{"formula": "Ba2TiCuN", "sg": "P4/mmm", "xc": "DFT (PBEsol)", "frequency of the lowest Γ-point optical mode (negative values denote imaginary frequencies) [cm⁻¹]": -183.0}
{"formula": "KSe", "sg": "P63/mmc", "xc": "PET-OMat-S (machine-learned potential)", "frequency of the lowest Γ-point optical mode (negative values denote imaginary frequencies) [cm⁻¹]": 41.37}
{"formula": "Sr6S5Se", "sg": "C2/m", "case": "biaxially strained by +0.75% in the (001) plane", "xc": "r2SCAN meta-GGA", "frequency of the lowest Γ-point optical mode (negative values denote imaginary frequencies) [cm⁻¹]": 95.71}
{"formula": "Hf3S4Te2", "sg": "C2/m", "case": "biaxially strained by +2% in the (100) plane", "xc": "r2SCAN+D3(BJ)", "frequency of the lowest Γ-point optical mode (negative values denote imaginary frequencies) [cm⁻¹]": 48.73}
{"formula": "NaCl2", "sg": "I4/mmm", "xc": "r2SCAN+D4", "frequency of the lowest Γ-point optical mode (negative values denote imaginary frequencies) [cm⁻¹]": 26.98, "mean clamped-ion dielectric constant": 2.660, "static refractive index n(0) averaged over directions": 1.631, "signed birefringence (nε − nω)": 0.459}
{"formula": "Pt5Ta", "sg": "Cmmm", "xc": "HSE06 hybrid DFT", "frequency of the lowest Γ-point optical mode (negative values denote imaginary frequencies) [cm⁻¹]": 94.41}
{"formula": "InPd2Pt", "sg": "P4/mmm", "xc": "r2SCAN meta-GGA", "frequency of the lowest Γ-point optical mode (negative values denote imaginary frequencies) [cm⁻¹]": 107.7}
{"formula": "L12 TiPd3", "sg": "Pm-3m", "case": "+3% uniaxial strain along [111], other dimensions held", "xc": "r2SCAN meta-GGA", "frequency of the lowest Γ-point optical mode (negative values denote imaginary frequencies) [cm⁻¹]": 106.1}
{"formula": "SnPbSr2O6", "sg": "P2_1/c", "case": "at 12 GPa", "xc": "MACE-MPA-0 (machine-learned potential)", "frequency of the lowest Γ-point optical mode (negative values denote imaginary frequencies) [cm⁻¹]": 78.76}
{"formula": "rhombohedral perovskite CuLaO3", "case": "+2.4% uniaxial strain parallel to [11-20]", "xc": "DFT (PBEsol)", "frequency of the lowest Γ-point optical mode (negative values denote imaginary frequencies) [cm⁻¹]": 89.55}
{"formula": "Cs2P2SO5", "sg": "Imm2", "case": "+2% equibiaxial strain in (001), other strain components zero", "xc": "DFT (PBEsol)", "frequency of the lowest Γ-point optical mode (negative values denote imaginary frequencies) [cm⁻¹]": -57.78, "mean clamped-ion dielectric constant": 2.384, "static refractive index n(0) averaged over directions": 1.544}
{"formula": "CrB-type YGe", "case": "biaxially strained by -0.8% in the (001) plane", "xc": "PET-OMAD-S (machine-learned potential)", "frequency of the lowest Γ-point optical mode (negative values denote imaginary frequencies) [cm⁻¹]": 103.5}